Simulation summary

| Compound | Theory | Minimum adsorbate–surface B–Mo distance [Å] | Minimum adsorbate–surface H–Mo distance [Å] | Minimum adsorbate–surface N–Mo distance [Å] | B–H bond length in the adsorbate [Å] | B–N bond length in the adsorbate [Å] | d_max(N-C) within the adsorbate [Å] |
|---|---|---|---|---|---|---|---|
| BHN(CH3)2/Mo(111) | rev-vdW-DF2 | 2.33 | 1.86 | 2.25 | 1.33 | 1.54 | 1.48 |